bare TiN(100), surface Ti atom (bonded to 5 N, and to N of the adsorbate; level with the adsorbate-free surface's top heavy atom; one of 3 alike) beside the adsorbed product of the step Ta(NtBu)(NEt2)3 → Ta(NtBu)(NEt2)2* + NEt2*, coverage 0.86 per nm²; r²SCAN on r²SCAN+rVV10 geometries (remark: the product may have lower forms); ground-state Bader charge of Ti 1.84 e; atoms-in-molecules (AIM) charge on Ti with the core vacancy present and its charge counted 1.46 e; range (max − min) of Ti 2p3/2 shifts over like atoms in the initial-state approximation 0.41 eV
surface-hydroxylated anatase TiO₂(001) (4.7 OH_t/nm²), surface Ti atom (bonded to 5 O, and to O of the adsorbate; 1.5 Å below the adsorbate-free surface's top heavy atom) beside the adsorbed product of the step O-H* + Ti(OEt)4 → O-Ti(OEt)3* + EtOH, adsorbed at a surface density of 0.78 × 10¹⁴ per cm²; r²SCAN on r²SCAN+rVV10 geometries (remark: the real surface's full reconstruction is left out; the product may have lower forms); ground-state Bader charge of Ti 2.32 e; atoms-in-molecules (AIM) charge on Ti with the core vacancy present and its charge counted 2.11 e
bare C54-TiSi2(001), Ti atom (bonded to 4 Br, and to 2 Si and 2 Ti of the surface) of intact adsorbed TiBr4, coverage 0.64 per nm²; r²SCAN on r²SCAN+rVV10 geometries (remark: the thin slab distorts; the surface is metastable, as it has a lower form; partly dissociated, with a bond stretched by over 18%); ground-state Bader charge of Ti 1.38 e; atoms-in-molecules (AIM) charge on Ti with the core vacancy present and its charge counted 1.01 e; change in adsorbate Bader electron population from the ground state to the core-hole state (overestimates electron transfer) 1.26